DFT results

With DFT (PBEsol), we obtain for In4NPAs2 in R3m, rhombohedral (remark: without LO-TO splitting) a maximum zone-center phonon frequency (no LO-TO splitting) of 493 1/cm.
With DFT (r2SCAN), we obtain for AlRh2NiC in P4/mmm, tetragonal a volume per atom of 12.1 Å3/atom.